Computed values

formula, system, theory, remark, result
amorphous In-Ga-Zn-O (In:Ga:Zn = 2:3:1), O atom (of those within 4 Å) whose 1s level changes most at interstitial H (charge -1), HSE06 ΔSCF on r2SCAN geometries, not checked against measurements; a learned potential made the glass; some sites aren't minima in HSE06; some sites include a lasting rearrangement of the glass; most sites probably have a lower form, 1-sigma scatter of the oxygen 1s core-electron binding energy shift (ΔCEBE) across 32 sites 0.42 eV
amorphous ternary oxide containing gallium and zinc in a mole ratio of 1 to 2, O atom (of those within 4 Å) whose 1s level changes most at an O vacancy holding one H (charge +1), HSE06 ΔSCF on r2SCAN geometries, not checked against measurements; a learned potential made the glass; some sites include a lasting rearrangement of the glass, 1-sigma scatter of the oxygen 1s core-electron binding energy shift (ΔCEBE) across 21 sites 0.36 eV